crystal; space group; system; method; remark; result; expt.
TiMoN₂; #187; -; PET-MAD-S 1.6 (machine-learned potential); without LO-TO splitting; highest zone-center phonon frequency 556 cm⁻¹; -
Ti₄C₃N; #221; -; r2SCAN; without LO-TO splitting; highest zone-center phonon frequency 614 cm⁻¹; -
Ru₃Ag; #65; -; PBE; -; "density of states within about 0.2 eV of the Fermi level 1.353 states/eV per atom; mean Fermi velocity 3.516 10⁵ m/s"; -
GaNi₂Cu; #225; -; PBEsol; -; "density of states within about 0.2 eV of the Fermi level 0.584 states/eV per atom; mean Fermi velocity 4.904 10⁵ m/s"; -
TiTaWAl₉; #42; -; PET-OMat-S (machine-learned potential); -; bulk modulus 126 GPa; -
Hf₂ZrCN₂; #44; -; r2SCAN; doubtful: it includes the strain energy of another functional's geometry; formation energy -1.77 eV per atom; -
LaIn3; Pm-3m; -; PBEsol; -; formation energy -0.53 eV per atom; formation enthalpy -49.94 kcal/mol, or -0.5414 eV/atom (AuCu3 type, 298 K, DTA)
ordered AlP₀.₂₅As₀.₇₅; #115; -; GFN1-xTB (tight binding); without LO-TO splitting; highest zone-center phonon frequency 408 cm⁻¹; -
InB7N8; Imm2; -; PBE+D3(BJ); -; volume 10.1 Å³ per atom; -
titanium trisulphide (TiS₃); -; 2D sheet; PBEsol; -; ionization potential 5.37 eV; -
W3ReSe8; P-6m2; at 1.5 GPa; PBE+D3(BJ); -; change in volume -2.808 %; -
HfNb7C2N6; Pmm2; at 15 GPa; PET-MAD-S 1.6 (machine-learned potential); -; volume 10.5 Å³ per atom; -
Cu2InGaO4; P-3m1; -; r2SCAN; without LO-TO splitting; highest zone-center phonon frequency 739 cm⁻¹; -
Ti2S3Se; -; sheet; PBEsol; -; ionization potential 6.22 eV; -
3C-BaCrO₃; -; -; PBEsol; not the ground state; "density of states within about 0.2 eV of the Fermi level 0.691 states/eV per atom; spin polarisation near the Fermi level 93.11 %; shear modulus (Hill average) 87.82 GPa; Young's modulus (Hill average) 227.0 GPa; elastic constant C11 244.5 GPa; elastic constant C12 151.1 GPa"; -
SnSi2CGe2; P3m1; -2% biaxial strain in the (0001) plane; LDA; -; volume 18.1 Å³ per atom; -
CoAgInSb; #31; -; PBEsol; -; net magnetic moment 0.13 μB per atom; -
BeGa₂O₄; #11; -; PET-OMat-S+D3(BJ) (machine-learned potential); -; volume 11.5 Å³ per atom; -
Sn₂GePb₅; #156; uniaxial strain ∥ [0001]: +1.5%, transverse dimensions constant; PBEsol; -; "density of states within about 0.4 eV of the Fermi level 0.327 states/eV per atom; energy relative to the unstrained cell 1.405 meV/atom; uniaxial stress, positive in tension 0.711 GPa"; -
SiMo4Ge7; Pm; +4.5% biaxial strain in the (001) plane; PBEsol; -; volume 16.3 Å³ per atom; -
ordered Mg₀.₅Zn₀.₅Te; #156; -; SevenNet-l3i5 (machine-learned potential); -; volume 32.1 Å³ per atom; -
ordered In₀.₇₅Al₀.₂₅N; #6; -; HSE06@PBE; -; calculated smallest direct gap 1.343 eV; -
Tl₂PbSnICl₅; #47; -; PBE; -; hole mass (harmonic mean over directions) 0.143 m_e; -
ordered W₀.₅Mo₀.₅Te₂; -; 2D sheet; PBEsol; -; density of states within about 0.2 eV of the Fermi level 0.196 states/eV per atom; -